Simulation summary

1. amorphous Ga2O3, H atom (neighbours Ga at 1.54 Å (which has 3 O), Ga at 1.93 Å (4 O); nearest O at 2.38 and 2.50 Å) at an O vacancy holding one H (charge 0; as H on metal; the missing O was bonded to 3 Ga; nearest metals Ga at 1.4 Å, Ga at 1.8 Å, Ga at 2.6 Å, Ga at 3.4 Å and Ga at 3.5 Å): LAK on r²SCAN geometries (remark: a learned potential made the glass; this form is never the stable one in HSE06) s-orbital spin population in the atom's PAW sphere 0.001 electrons
2. gas-phase reaction IrH(PF3)4 → IrH(PF3)3 + PF3: ωB97M(2)//PBE0-D3(BJ) (remark: not checked against measurements) ΔH_298K of reaction 175.0 kJ mol⁻¹
3. amorphous SiO2 of low density, over 5 cells of 108 atoms: PBE0-D3(BJ) on r²SCAN+rVV10 geometries (remark: the glass is a bond-switching model) calculated median band gap E_g at Γ (band tails included) 8.24 eV
4. InGaZnO4 (R3m) doped with yttrium to 7.7×10²⁰ atoms/cm³ (6.25% of the gallium sites), Ga and Zn each in their own layers, periodic dopant array in the neutral charge state, lattice constrained to that of the undoped crystal (r2SCAN): DFT-r2SCAN (remark: not checked against measurements) mean linear strain ε_lin if the fixed-cell constraint were released 0.335 %, eigenstrain along the c axis 0.353 %, relative linear expansion perpendicular to c expected on cell optimization 0.326 %, linear lattice strain per unit dopant concentration 4.37 Å3, calculated shift in band-gap energy when only the dopants' lattice strain is included -0.039 eV
5. excess Bi atom in non-crystalline Al2O3, charge state q = +1, electron chemical potential at midgap, average over the cells' most stable sites: DD-PBE0 on r²SCAN geometries (remark: not checked against measurements; a learned potential made the glass) E_sol (ref. free Bi atom) 0.23 eV
6. Si(NHSiH3)2F-NHSiH3 + H3PO4 reaction in water (Si–N bond breaking, silicon nitride cluster model), 3 added explicit waters, c(etchant) = 1 mol/L, along the associative path: r²SCAN-D4/SMD//B3LYP-D4 (remark: this method missed its lab check) Gibbs free energy of association of the separated reactants into the reactant complex at 25 °C 23.9 kJ mol⁻¹, Gibbs free energy of the first transition state (Si-O bond formation) relative to the separated reactants at 25 °C 36.0 kJ mol⁻¹, G_rel of the 1st intermediate (adduct, T = 25 °C, referenced to separated reactants) 25.8 kJ mol⁻¹, Gibbs energy ΔG of transition state 2 (transfer of hydrogen) relative to the infinitely separated reactants at 25 °C 30.7 kJ mol⁻¹, free energy of intermediate 2 (an adduct) with respect to the isolated reactants at 25 °C 1.1 kJ mol⁻¹, Gibbs energy ΔG at 25 °C of the third intermediate (an adduct) referenced to infinitely separated reactants -5.7 kJ mol⁻¹
7. an O vacancy in amorphous In-Ga-Zn oxide (In:Ga:Zn = 4:2:3): DD-PBE0 (remark: a learned potential made the glass; not checked against measurements; in r2SCAN it would probably ionise first at most sites; a larger cell would probably lower r2SCAN's barrier at most sites) σ over sites of the lowest single-hop barrier for vacancy migration, charge 0 0.44 eV
8. cassiterite (SnO2), Mg_Sn, charge state -2, free-carrier scattering neglected, defect concentration 1 × 10²⁰ cm⁻³: PBEsol (partly with r²SCAN force constants) + T-matrix and Boltzmann transport (remark: the same calculation in r2SCAN missed its lab check on dopants that give free carriers; the defect's scattering is probably a little low) mean phonon-defect scattering rate at 1.5 THz (force-constant perturbation only) 0.52 ns⁻¹, mean phonon-defect scattering rate at 2 THz (force-constant perturbation only) 2.0 ns⁻¹, mean phonon-defect scattering rate at 3 THz (force-constant perturbation only) 34 ns⁻¹, mean phonon-defect scattering rate at 4 THz (force-constant perturbation only) 47 ns⁻¹, mean phonon-defect scattering rate at 6 THz (force-constant perturbation only) 75 ns⁻¹, mean phonon-defect scattering rate at 8 THz (force-constant perturbation only) 73 ns⁻¹